r2SCAN+rVV10 run on α-cristobalite SiO₂(101) surface with 4.9 single silanol groups per nm², band of the O-H stretch of weakly hydrogen-bonded OH bonded to Si (the higher in wavenumber of 2 such; 2 modes per cell) at the reacting site before the step O-SiMe3* + ZrCl4 → O-ZrCl3* + SiMe3Cl (earlier: SiMe3(NMe2) binds at O-H and loses NMe2 as HNMe2), 1.6 nm² supercell (remark: such values missed their lab check in r2SCAN+rVV10) finished: intensity-weighted mean harmonic frequency = 3751 cm^-1, ω_harm (D in place of H) = 2732 cm^-1